First-principles data

Calculations on the magnesium interstitial (Mg(i)) in wurtzite ZnO (P6_3mc, No. 186) (charge state +2) with hybrid DFT (HSE06) (remark: rough, as an atom is too loosely held to be harmonic) yield a bond-stretching force constant k between Mg and its nearest O neighbor of 7.7 eV/Å², a radial force constant kr between Mg and each of the 2nd to 3rd closest neighbouring O atoms of 1.7 eV/Å², a radial spring constant between magnesium and the 4th to 5th closest oxygen atoms of 0.1 eV/Å², a Mg–Zn stretching force constant for the 2 nearest Zn neighbors of 4.7 eV/Å² and a Mg–Zn bond-stretching force constant k (3rd closest Zn atom) of 4.6 eV/Å².